Simulation summary

interstitial H in amorphous In-Sn-Zn oxide (In:Sn:Zn = 1:1:1), 150-atom sample no. 4, Fermi level at the conduction band minimum, against ½H2 by hybrid DFT (HSE06) (remark: a learned potential made the glass; not checked against measurements) => E_form (q = +1, most stable site) -1.47 eV, formation energy at the most stable site in charge state -1 (hydride only at charge -1) 1.14 eV, defect formation energy at the lowest-energy site (q = -1, OH beside two trapped electrons) 0.15 eV
amorphous Ga-Zn-O with Ga:Zn = 5:1, O atom (bonded to 3 Ga; 2.69 Å from the defect) at an O vacancy (charge +2; the missing O was bonded to 3 Ga; nearest metals Ga at 2.0 Å, Ga at 2.1 Å, Ga at 2.7 Å, Ga at 2.9 Å and Ga at 3.3 Å) by LAK on r2SCAN geometries (remark: such values missed their lab check; a learned potential made the glass; includes a lasting rearrangement of the glass) => ¹⁷O quadrupolar coupling constant C_Q 5.61 MHz
gaseous La(OH)3, name: trihydroxolanthanum by binary-encounter-Bethe (BEB) theory on G0W0 levels//ωB97X-D3(BJ) (remark: not checked against measurements) => maximum total electron-impact ionization cross section 12.4 Å², electron kinetic energy at the ionisation cross-section peak (E_peak) 83 eV
(001)-oriented ferroelectric PbTiO3 film (P4mm) sandwiched between short-circuited nickel-terminated NiAl(001) electrodes, 16 cation planes thick, ending in TiO2 below and PbO above, CsCl-type NiAl strained to fit the film, abrupt single-domain model, at the bottom electrode by LDA on r2SCAN+rVV10 geometries (remark: the same calculation in r2SCAN+rVV10 missed its lab check; a band edge may be pinned at the Fermi level; carriers spilled into the film in r2SCAN+rVV10, so barriers and fields reflect a pinned band edge, not the interface; includes any change in the interface's bonding) => n-type Schottky barrier for P away from the electrode relative to P toward it 1.24 eV
Mo(CO)5 on Si-terminated Mo5Si3(110) by RPBE//rev-vdW-DF2 (remark: the same calculation in rev-vdW-DF2 missed its lab check; a ligand is bound by another atom than usual) => formation energy relative to Mo(s), CH4(g), H2O(g) and H2(g) 9.21 eV
hexagonal La2O3 (space group P-3m1, No. 164), Ag replacing La (Ag_{La}) by DFT (r2SCAN) => silver Bader net charge at a total defect charge of -4 -0.50 e
In-substituted cubic ZnS (F-43m) ([In] = 8.0×10²⁰ cm⁻³, 3.12% of Zn sites), periodic array of neutral dopants, at the undoped r2SCAN lattice, no spin-orbit coupling by TASK on r2SCAN geometries (remark: not checked against measurements) => shift of the valence band maximum on doping, referenced to the host atomic cores 0.003 eV, unfolded spectral weight of the valence band maximum 98 %, atom-projected weight of In at the valence band edge EV 0.4 %, minority-minus-majority spin splitting of the valence band maximum (VBM) 0.016 eV
amorphous In-Ga-Zn oxide (In:Ga:Zn = 2:1:1), O atom (bonded to 2 In and 1 Ga; 3.42 Å from the defect) at an O vacancy (charge +2; the missing O was bonded to 2 In, 1 Ga and 1 Zn; nearest metals In at 2.1 Å, Ga at 2.4 Å, In at 2.7 Å, Zn at 2.7 Å and In at 3.5 Å) by DFT (r2SCAN) (remark: not checked against measurements; a learned potential made the glass; without the cell's charged background, about 0.2 eV higher per unit of positive charge; with the core hole its sign may differ) => ΔEB(O 1s, initial state) with respect to the pristine-film O average 0.21 eV, initial-state O 1s core-level binding energy shift relative to the same atom in the defect-free structure 0.48 eV